DFT results

Crystal	Space group	Case	Functional	Remark	Result	experiment
KB5C	P4mm	-	r²SCAN+rVV10	-	bulk modulus B 158 GPa	-
W3Co2SiC	Fd-3m	-	DFT-r2SCAN	-	density 14.09 g/cc; formation energy ΔE_cp relative to the most competing phases -13 meV atom⁻¹; cohesive energy 6.74 eV per atom; electronic density of states at the Fermi level N(E_F) 0.43 per eV per atom	-
Mg6ZnAlSbTe7	Pmn21	-	DFT-HSE06	-	computed energy gap 2.30 eV	-
indium antimonate (InSbO4)	P2/c	(11-1) surface plane	DFT-r2SCAN	-	ionization potential 7.49 eV	-
(10-10)-oriented Ba7Ga3 surface	P63mc	-	r²SCAN+rVV10	-	specific surface energy 0.45 J/m2	-
TlSr2NbO6	P21/c	-	DFT-PBEsol	-	magnetization M 0.00 μB/atom	-
Hg2Cd9	P-6m2	-	r²SCAN+rVV10	-	ΔH_f 0.01 eV per atom	-
Ba24HgHf5O34(O2)	P1	(110) surface plane	DFT-r2SCAN	-	specific surface energy 0.63 J/m2	-
Cs4Li2SiAs2Te2	P2/c	-	r²SCAN+rVV10	-	ΔH_f -0.89 eV per atom	-
(114)-oriented W3IrB3 surface	Cmcm	-	DFT-r2SCAN	-	work function φ 4.95 eV	-
CsGe2SiP3	C2/m	-	r²SCAN+rVV10	-	ΔH_f -0.29 eV per atom	-
Yb3Al2Si3O12	Ia-3d	-	DFT-r2SCAN	-	average volume per atom 10.6 Å^3/atom	-
Ta3CrC4	Pm-3m	-	DFT-r2SCAN	the magnetic order is undecided	magnetization M 0.29 μB/atom	-
KTh2Te3	P-3m1	-	DFT-r2SCAN	-	average volume per atom 35.2 Å^3/atom	-
Mg2VO3	P-3m1	-	r²SCAN+U	-	maximum local magnetic moment 2.18 Bohr magnetons; magnetization 0.00 T; ferromagnetic stabilization energy relative to the lowest competing magnetic order -272 meV per magnetic atom	-
(001)-oriented ZnSc2Se4 surface	Pnma	-	DFT-r2SCAN	-	specific surface energy 0.59 J/m2	-
orthorhombic cobalt ditelluride	-	-	DFT-r2SCAN	-	density 7.77 g/cc; formation energy ΔE_cp relative to the most competing phases -34 meV atom⁻¹; cohesive energy 3.26 eV per atom; electronic density of states at the Fermi level N(E_F) 0.25 per eV per atom	density = 8 g/cm³ (marcasite, from X-ray cell), cohesive energy = 3.1 eV per atom (marcasite, atomization enthalpy at 298 K, emf cell)
TiNbCN	P4/mmm	-	DFT-r2SCAN	-	density 6.63 g/cc; formation energy ΔE_cp relative to the most competing phases 67 meV atom⁻¹; cohesive energy 7.10 eV per atom; electronic density of states at the Fermi level N(E_F) 0.38 per eV per atom	-
Hf2TaN2	P4/nmm	dilute O dopant	DFT-r2SCAN	-	solution energy of O on the N site -4.49 eV; solution energy of O on the N site at saturation 1.02 eV; change in supercell volume on replacing one nitrogen atom with oxygen 0.8 Å³	-
CrMnFeAl3Si3	C2/m	-	DFT-r2SCAN	-	magnetization M 0.00 μB/atom	-
Sr3(CN2)2Te	Pnnm	-	DFT-HSE06	-	computed energy gap 3.17 eV	-
BaHf2SnSe2S4	Pmn21	-	DFT-HSE06	-	computed energy gap 1.40 eV	-
Ra4BaO5	I4/m	-	r²SCAN+rVV10	-	magnetization M 0.00 μB/atom	-
NbFe10Co16Ni8Ga13	Pmm2	-	DFT-r2SCAN	-	ΔH_f -0.26 eV per atom	-